r2SCAN+rVV10 gives β-pyrochlore CsW2O6 a current spin polarisation (positive for majority spin) of 100 %, a r.m.s. velocity on the Fermi surface of 1.05 10⁵ m/s, a minimum directional plasma frequency of 1.01 eV, a ρλ product of 59.0 10⁻¹⁶ Ω m², a product of bulk resistivity and mean free path along the most favourable axis of 59.0 10⁻¹⁶ Ω m² and a resistivity scaling figure of merit ρ0 × λ (worst axis) of 59.0 10⁻¹⁶ Ω m².

r2SCAN gives PtGa4 intermetallic (Im-3m) a current spin polarisation (positive for majority spin) of 0.00 %, a minimum directional plasma frequency of 7.79 eV, a maximum plasma frequency over all directions of 7.79 eV, a ρλ product of 8.3 10⁻¹⁶ Ω m², a product of bulk resistivity and mean free path along the most favourable axis of 8.3 10⁻¹⁶ Ω m² and a resistivity scaling figure of merit ρ0 × λ (worst axis) of 8.3 10⁻¹⁶ Ω m².

r2SCAN gives cubic perovskite KBiO3 a current spin polarisation (positive for majority spin) of 0.00 %, a minimum directional plasma frequency of 2.52 eV, a maximum plasma frequency over all directions of 2.52 eV, a ρλ product of 34.8 10⁻¹⁶ Ω m², a product of bulk resistivity and mean free path along the most favourable axis of 34.8 10⁻¹⁶ Ω m² and a resistivity scaling figure of merit ρ0 × λ (worst axis) of 34.8 10⁻¹⁶ Ω m².

r2SCAN gives antiperovskite Ti3InN a current spin polarisation (positive for majority spin) of 0.00 %, a minimum directional plasma frequency of 1.00 eV, a maximum plasma frequency over all directions of 1.00 eV, a ρλ product of 67.7 10⁻¹⁶ Ω m², a product of bulk resistivity and mean free path along the most favourable axis of 67.7 10⁻¹⁶ Ω m² and a resistivity scaling figure of merit ρ0 × λ (worst axis) of 67.7 10⁻¹⁶ Ω m².

r2SCAN gives Lu3ZrN4 (lutetium zirconium nitride) (Cmmm) a current spin polarisation (positive for majority spin) of 0.00 %, a minimum directional plasma frequency of 4.88 eV, a maximum plasma frequency over all directions of 5.15 eV, a ρλ product of 18.2 10⁻¹⁶ Ω m², a product of bulk resistivity and mean free path along the most favourable axis of 17.5 10⁻¹⁶ Ω m² and a resistivity scaling figure of merit ρ0 × λ (worst axis) of 19.6 10⁻¹⁶ Ω m².

r2SCAN predicts that Y3O2Cl (P63/mmc) has a current spin polarisation (positive for majority spin) of 0.00 %, a minimum directional plasma frequency of 1.28 eV, a maximum plasma frequency over all directions of 1.74 eV, a ρλ product of 69.4 10⁻¹⁶ Ω m², a product of bulk resistivity and mean free path along the most favourable axis of 60.8 10⁻¹⁶ Ω m² and a resistivity scaling figure of merit ρ0 × λ (worst axis) of 96.5 10⁻¹⁶ Ω m².

r2SCAN predicts that YReC2 (P63/mmc) has a current spin polarisation (positive for majority spin) of 0.00 %, a minimum directional plasma frequency of 0.30 eV, a maximum plasma frequency over all directions of 3.22 eV, a ρλ product of 45.8 10⁻¹⁶ Ω m², a product of bulk resistivity and mean free path along the most favourable axis of 30.7 10⁻¹⁶ Ω m² and a r.m.s. velocity on the Fermi surface of 6.31 10⁵ m/s.

r2SCAN predicts that CaZnSi (calcium zinc silicide) (P6_3/mmc) has a current spin polarisation (positive for majority spin) of 0.00 %, a minimum directional plasma frequency of 1.22 eV, a maximum plasma frequency over all directions of 1.67 eV, a ρλ product of 92.3 10⁻¹⁶ Ω m², a product of bulk resistivity and mean free path along the most favourable axis of 91.5 10⁻¹⁶ Ω m² and a resistivity scaling figure of merit ρ0 × λ (worst axis) of 94.0 10⁻¹⁶ Ω m².